Calculated properties

formula & case & functional & r(Ti-N), leaving ligand, reactant geometry [Å] & total Wiberg-Mayer bond order to the dissociating ligand & k$_{rel}$ (relaxed force constant) of the bond undergoing dissociation [N/m] & total Bader charge of the departing ligand in the reactant complex [e] & vertical electronic dissociation energy (unrelaxed fragments) [kJ/mol] \\
\hline
the gas-phase reaction Ti(NH2)3(NMe2) → Ti(NH2)3 + NMe2 & - & PBE0-D3(BJ) & 1.875 & 1.04 & 332 & -0.48 & 349 \\
the gas-phase reaction Ti(NMe2)3(OMe) → Ti(NMe2)2(OMe) + NMe2 & - & PBE0-D3(BJ) & 1.897 & 0.97 & 307 & -0.52 & 351 \\
gas-phase reaction Ti(NEtMe)(OMe)3 → Ti(OMe)3 + NEtMe & - & PBE0-D3(BJ) & 1.882 & 1.00 & 330 & -0.48 & 350 \\
the gas-phase reaction Ti(OMe)4(py) → Ti(OMe)4 + pyridine & py: pyridine & PBE0-D3(BJ) & 2.362 & 0.23 & 57 & 0.06 & 90 \\